Computed values

Q: What does r²SCAN give for Sr2MgAl3 (R-3m, #166)?
A: The unscreened plasma energy of the conduction electrons is 5.21 eV, the lowest principal unscreened plasma frequency is 4.30 eV, the lowest bulk plasmon energy is 11.71 eV, the −ε1/ε2 at 633 nm is 0.50, the fraction of incident sunlight absorbed by an opaque specimen is 35 % and the daylight transmission at 10 nm thickness is 31 %.

Q: What does r²SCAN give for Sr2RuSbO6 (P21/c)?
A: The mean net atomic charge of Sr from Bader analysis is 1.63 e, the mean net atomic charge of Ru from Bader analysis is 1.57 e, the mean net atomic charge of Sb from Bader analysis is 3.00 e and the mean net atomic charge of O from Bader analysis is -1.30 e.

Q: What does r²SCAN give for UCo4B (P6/mmm)?
A: The bulk modulus B is 180 GPa.

Task: estimate the r2SCAN+rVV10 shifted to the HSE06 gap result for C6H16Cl2CuN8O2S2 (P21/c).
Answer: zero-frequency electronic refractive index 1.76, ε∞ 3.11, refractive index n (λ = 589 nm) 1.81, long-wavelength Δn 0.228, birefringence Δn at 589 nm 0.251 and E_onset (direct absorption, α = 1/μm) 2.74 eV

Q: What does r2SCAN+rVV10 give for Li2BaGeSe3S (Cm)?
A: The average Bader volume per Li atom is 4.1 Å^3, the average Bader volume per Ba atom is 26.8 Å^3, the average Bader volume per Ge atom is 14.2 Å^3, the average Bader volume per Se atom is 37.8 Å^3 and the average Bader volume per S atom is 34.0 Å^3.

Task: estimate the r2SCAN+rVV10 shifted to the HSE06 gap result for Ba2Sr2Bi2O (I4/mmm).
Answer: no(589 nm) 3.39 and c-axis refractive index at 589 nm 3.45

Q: What does r²SCAN give for AgAu12Al6 (R-3, #148)?
A: The real part of the relative permittivity at 633 nm is -15 and the dielectric loss factor ε″ at 633 nm wavelength is 18.

Task: estimate the r2SCAN+rVV10 shifted to the HSE06 gap result for BaCaSe2 (P4/nmm).
Answer: theoretical onset energy in excess of the band gap Eg 0.26 eV, E_onset (direct absorption, α = 10/μm) 3.51 eV, direct absorption coefficient at 589 nm 0.00 per μm and maximum theoretical PV efficiency for a 0.5-micrometer-thick absorber (direct absorption only) 4.7 %